With r2SCAN meta-GGA, we obtain for LaMg2Ga2 (space group P4/mmm, tetragonal) a computed band gap of 0.00 eV. With r2SCAN meta-GGA, we obtain for the (001) surface of YMg2Si2 (space group P4/mmm) a surface energy of 1.11 J/m². Calculations on an Au2ZrAl(111) slab (space group Fm-3m, cubic) with r2SCAN+rVV10 yield a surface energy of 1.51 J/m². With the study of a defect in DD-RSH-CAM (on r2SCAN's structures), we obtain for a Ni dopant on a Ga site in beta-gallium oxide (space group C2/m, monoclinic) a defect's donor level by DD-RSH-CAM, below the conduction-band bottom of 5.02 eV, a defect's acceptor level by DD-RSH-CAM, above the valence-band top of 1.72 eV and a defect's deepest level by DD-RSH-CAM, from the nearer band edge of 1.72 eV. With r2SCAN+rVV10, we obtain for orthorhombic osmium diboride a density of 12.88 g/cm³, an energy above competing phases of -2 meV/atom, a cohesive energy of 7.29 eV/atom and a states at Fermi level of 0.18 per eV per atom. As measured, OsB2 (Pmmn) has a density of 12.83 g/cm³ (orthorhombic, theoretical density from lattice). With r2SCANh, we obtain for ScGa15N16 (space group P3m1) a computed band gap of 3.22 eV. Calculations on Na7Lu8PdS16 (space group C2/m, monoclinic) with HSE06 hybrid DFT yield a computed band gap of 2.24 eV. Calculations on a TiAl3-type TaNi3(112) slab (spin polarisation off) with r2SCAN+rVV10 yield a surface energy of 2.90 J/m². With r2SCAN+rVV10, we obtain for Ni (nickel) a bulk modulus of 228 GPa. As measured, it has a bulk modulus of 188 GPa (fcc, 0 K). Calculations on the (0001) surface of Sr2CuO2Br (space group R-3m) with r2SCAN+rVV10 (remark: may be polar) yield a surface energy of 1.53 J/m². With r2SCAN+rVV10, we obtain for Ti3SnC (space group Pm-3m, cubic) (spin polarisation off) a computed band gap of 0.00 eV. With HSE06 hybrid DFT, we obtain for Si31Bi (space group I-43m, cubic) a density of 2.73 g/cm³. Calculations on LaMg2Si2 (space group P4/mmm, tetragonal) with r2SCAN meta-GGA yield a formation energy of -0.53 eV per atom. Calculations on Sc2Au (space group Pnma, orthorhombic) with r2SCAN meta-GGA yield a volume of 21.3 Å³ per atom. Calculations on a W2OsB2(100) slab (space group Pnnm, orthorhombic) with r2SCAN+rVV10 yield a work function of 5.01 eV. Calculations on Au2HfAl (space group Fm-3m, cubic) with r2SCAN+rVV10 yield a density of 14.17 g/cm³, an energy above competing phases of 48 meV/atom, a cohesive energy of 5.04 eV/atom and a states at Fermi level of 0.26 per eV per atom. With r2SCAN meta-GGA, we obtain for a C dopant on a N site in AlN (aluminum nitride) a width of the defect's emission band at half its height, at 300 K of 0.56 eV and a defect's Huang-Rhys factor of 7.7. Calculations on Zr2ON2 (space group C2/m) with HSE06 hybrid DFT yield a computed least direct gap of 3.15 eV. Calculations on Y2SbTe (space group P4/mmm) with r2SCAN+rVV10 yield a formation energy of -1.52 eV per atom. Calculations on ScAu2Al (space group Fm-3m, cubic) with r2SCAN meta-GGA (remark: with spin-orbit coupling) yield an energy above competing phases of 41 meV/atom. Calculations on YGeI (space group P-3m1, trigonal) with r2SCAN+rVV10 yield a computed band gap of 0.00 eV. With r2SCAN+rVV10, we obtain for a Zn3Al(111) slab (space group I4/mmm, tetragonal) a surface energy of 0.89 J/m². Calculations on Ca15CuS16 (space group I4/mmm) with HSE06 hybrid DFT yield a volume of 22.7 Å³ per atom. Calculations on the (111) surface of LiRhGa2 (space group Fm-3m) with r2SCAN+rVV10 yield a work function of 3.42 eV.